With DFT (r2SCAN), we obtain for lanthanum replacing calcium (LaCa) in CaYNi2As2 [P-3m1] (1 in 4) a mean density of states in a window of roughly ±0.4 eV centred on E_F of 0.466 states/eV per atom.
With DFT (r2SCAN), we obtain for O substituting for As in NiAs-type AlAs [P63/mmc] (1 in 18) a mean density of states in a window of roughly ±0.4 eV centred on E_F of 0.125 states/eV per atom.
Calculations on Pt3Cu16Au2Zn3 [P1] (middle pair) with r²SCAN-L yield a mean density of states in a window of roughly ±0.4 eV centred on E_F of 0.342 states/eV per atom.
With vdW-DF-C09, we obtain for Cu substituting for Cr in Ti2CrIr2CoGa2 [P-4m2] (1 in 4) a mean density of states in a window of roughly ±0.4 eV centred on E_F of 0.618 states/eV per atom, a near-E_F spin polarization of -23.98 %, a cell spin magnetic moment of 8.877 μB and a largest atomic spin magnetic moment of 2.859 μB.
With DFT (r2SCAN), we obtain for a neutral Ni vacancy (site 4 of 5) in Mn3FeNi12 [Cmmm] (32-atom cell) a mean density of states in a window of roughly ±0.4 eV centred on E_F of 0.617 states/eV per atom, a near-E_F spin polarization of -40.43 %, a cell spin magnetic moment of 43.62 μB and a largest atomic spin magnetic moment of 3.712 μB.
With DFT (r2SCAN), we obtain for neutral arsenic on the phosphorus site (AsP) (site 5 of 6) in ordered NbAs0.25P0.75 [Cm] (32-atom cell) a mean density of states in a window of roughly ±0.4 eV centred on E_F of 0.242 states/eV per atom.
With DFT-PBEsol, we obtain for MgFeSn2O6 [R3] a mean density of states in a window of roughly ±0.4 eV centred on E_F of 0.364 states/eV per atom, a near-E_F spin polarization of -94.62 % and a largest atomic spin magnetic moment of 3.502 μB.
With hybrid DFT (HSE06), we obtain for neutral interstitial copper (Cu_i) in Co2AgCu2Al5 [Cm] (30-atom cell) (remark: doubtful: the average over energy may be far from the value at the Fermi level itself, and can even change the other way) a mean density of states in a window of roughly ±0.4 eV centred on E_F of 0.246 states/eV per atom.
Calculations on nickel replacing germanium (NiGe) (site 1 of 2) in Y8Ge5Te [I-4] (1 in 10) with MS-PBEl yield a mean density of states in a window of roughly ±0.4 eV centred on E_F of 0.591 states/eV per atom.
Calculations on La2I5 [P21/m] with optB88-vdW yield a mean density of states in a window of roughly ±0.4 eV centred on E_F of 0.760 states/eV per atom.
With DFT (LDA), we obtain for RuZn6 [Fm-3m] a mean density of states in a window of roughly ±0.4 eV centred on E_F of 0.335 states/eV per atom.
Calculations on a neutral Pt-on-Ga antisite (8-fold site) in Sr2MgPt4Ga3 [P-4m2] (40-atom cell) with DFT-PBEsol yield a mean density of states in a window of roughly ±0.4 eV centred on E_F of 0.429 states/eV per atom.